Calculated properties

wurtzite AlN, Hg on the Al site, charge 0, spin 1/2, about C3v symmetry, nucleus: N with 3 Al at 1.89 Å and 1 Hg at 2.27 Å, with the most spin by PBEsol on HSE06 geometries -> isotropic ¹⁴N hyperfine coupling a 11.1 MHz, axial ¹⁴N hyperfine coupling b (A∥ = a + 2b) 19.4 MHz, quadrupole coupling eQVzz/h of ¹⁴N 4.31 MHz, net spin on the atom (in its Voronoi cell) 0.396 electrons